AlCo<sub>3</sub>Ge<sub>2</sub> in P6/mmm was studied in DFT (r2SCAN), where its crystal density equals 7.162 g cm⁻³, its nearest-neighbor distance averaged over all atoms equals 2.394 Å, its lattice constant a equals 4.965 Å, its c-axis lattice parameter equals 3.791 Å and its average distance from the Al site to its 6 nearest neighbors equals 2.482 Å.

Within DFT (PBEsol), Hf<sub>3</sub>TaCN<sub>3</sub> in Pm-3m is found to have a bulk modulus of 298 GPa.

Within DFT (r2SCAN), Pd<sub>2</sub>AgCu<sub>3</sub> in P4/mmm is found to have a volume per atom of 14 Å³/atom.

Within rev-vdW-DF2, WSTe in R3m ((0001)-plane biaxial strain: -1%) is found to have a volume per atom of 22 Å³/atom.

Within hybrid DFT (HSE06), LaAuSn in F-43m (remark: doubtful: it includes the strain energy of another functional's geometry) is found to have a formation energy from the elements of -1.0 eV atom⁻¹.

Ca<sub>3</sub>PbS<sub>4</sub> in P4/mmm (external pressure of 2 GPa) was studied in DFT (r2SCAN), where its frequency of the lowest Γ-point optical mode (negative values denote imaginary frequencies) equals 54.37 cm⁻¹, its orientationally averaged electronic relative permittivity ε<sub>r</sub>,∞ equals 6.789 and its direction-averaged n(0) equals 2.606.

MgCd<sub>4</sub>Se<sub>5</sub> in I-4 was studied in PET-OMAD-S (machine-learned potential), where its frequency of the lowest Γ-point optical mode (negative values denote imaginary frequencies) equals 44.96 cm⁻¹.

YAlI<sub>4</sub> in C2/m was studied in hybrid DFT (HSE06), where its calculated VBM–CBM gap equals 1.2 eV.

Hg<sub>2</sub>SnGeSb<sub>4</sub> in I-4 was studied in hybrid DFT (HSE06), where its volume per atom equals 33 Å³/atom.

NbCoGa<sub>2</sub> in P4/mmm was studied in PET-OMat-S (machine-learned potential) (remark: without LO-TO splitting), where its ω<sub>max</sub>(Γ) equals 240 cm⁻¹.

CuGeAsTe in R3m was studied in DFT (r2SCAN) (remark: without LO-TO splitting), where its ω<sub>max</sub>(Γ) equals 246 cm⁻¹.

Al<sub>2</sub>BiAsTe<sub>4</sub> in P2/m was studied in PET-OMat-S (machine-learned potential), where its bulk modulus equals 45 GPa.

Within GW (G0W0@r²SCAN), ScGa<sub>2</sub>AlN<sub>4</sub> in Amm2 is found to have a calculated VBM–CBM gap of 3.7 eV.

Ta<sub>3</sub>Co<sub>2</sub>Cu in P-3m1 was studied in EAM (force field) (remark: without LO-TO splitting), where its ω<sub>max</sub>(Γ) equals 256 cm⁻¹.

Within MACE-MPA-0 (machine-learned potential), RuNiAl<sub>2</sub> in Cmmm (remark: without LO-TO splitting) is found to have an ω<sub>max</sub>(Γ) of 402 cm⁻¹.

Ti<sub>2</sub>AuAg<sub>3</sub> in P4mm (same cell size and shape as Sc<sub>2</sub>AuAg<sub>3</sub>) was studied in DFT (r2SCAN), where its density of states N(E) averaged over approximately E<sub>F</sub> ± 0.2 eV equals 0.575 states/eV per atom, its spin polarization near the Fermi level equals 37.08 % and its maximum atom-resolved spin moment equals 0.723 μ_B.

Within DFT (r2SCAN), Li<sub>2</sub>InGaSe<sub>4</sub> in I-4 ([001] axis strained uniaxially by +3%) is found to have a volume per atom of 25 Å³/atom.

Cd4ZnS3Se2 in Imm2 was studied in DFT (PBEsol), where its frequency of the lowest Γ-point optical mode (negative values denote imaginary frequencies) equals 35.21 cm⁻¹.

Within DFT (PBEsol), 8H-SiC in P63mc (+1.5% uniaxial strain along [1-100]) is found to have a total (electronic + ionic) dielectric constant of 11. In the lab, unstrained SiC (hexagonal, P63mc) shows a static permittivity of 10.32 (300 K).

Within DFT (r2SCAN), Ca<sub>2</sub>PbTe<sub>3</sub> in Immm is found to have a maximum phonon frequency at Γ (simulation cell) of 188.9 cm⁻¹.

SrCuAgTe2 in I-4m2 was studied in DFT (PBEsol), where its maximum phonon frequency at Γ (simulation cell) equals 155.7 cm⁻¹ and its mixing enthalpy with respect to I4/mmm SrAg<sub>2</sub>Te<sub>2</sub> and I4/mmm SrCu<sub>2</sub>Te<sub>2</sub> equals 34.46 meV per atom.

Within GFN1-xTB (tight binding), Al<sub>3</sub>GaP<sub>2</sub>As<sub>2</sub> in Amm2 ([100] axis strained uniaxially by -1.6%) is found to have a volume per atom of 22 Å³/atom.

Within PET-OMat-S (machine-learned potential), ScAlGe in I4/mmm is found to have a bulk modulus of 84 GPa.

Within DFT (PBEsol), CsAg<sub>2</sub>YCl<sub>6</sub> in R-3 is found to have a total (electronic + ionic) dielectric constant of 7.

Within DFT (r2SCAN), CdHgZn<sub>2</sub>S<sub>4</sub> in R3m ([11-20] axis strained uniaxially by -3%) is found to have a calculated VBM–CBM gap of 1.0 eV.

Within r²SCAN+D3(BJ), Mg2Cd2Zn2SeS5 in P1 (remark: doubtful: it includes the strain energy of another functional's geometry) is found to have a formation energy from the elements of -1.2 eV atom⁻¹.

zinc blende mercury selenide (+2% (110) biaxial strain, out-of-plane dimension fixed) was studied in TPSSh, where its direction-averaged in-plane stress σ<sub>ip</sub> (positive for tension) equals 1.913 GPa.

Zr<sub>2</sub>MoAu in P4/mmm was studied in hybrid DFT (HSE06), where its volume per atom equals 19 Å³/atom.

Within HISS, Al<sub>5</sub>Sb<sub>2</sub>As<sub>3</sub> in Cm is found to have a calculated VBM–CBM gap of 1.8 eV.

Within DFT (PBEsol), K2ZrTaO6 in Fm-3m is found to have a frequency of the lowest Γ-point optical mode (negative values denote imaginary frequencies) of 141.1 cm⁻¹.

Within DFT (r2SCAN), ZrTiPt<sub>2</sub>Si<sub>2</sub> in P-4m2 is found to have a total (electronic + ionic) dielectric constant of 21.

Within DFT-LDA, W3Mo3Pt2 in P-4m2 is found to have a calculated VBM–CBM gap of 0.0 eV.